crystal, system, functional, remark, longitudinal surface stress along the 6.73 Å edge of the surface cell (negative if compressive) [N/m], "surface stress f⊥ (perpendicular to the 6.73 Å cell edge, positive for tension) [N/m]", surface shear stress magnitude along the 6.73 Å cell vector [N/m]
unsupported 2-cation-layer Hf₀.₅Zr₀.₅O₂ (1̄11) slab cleaved from the monoclinic P21/c phase, "Hf/Zr alternating plane by plane, after adsorption of 4 H₂O per side per 44 Å² cell", r²SCAN+rVV10, not checked against measurements, 1.36, 1.43, 0.15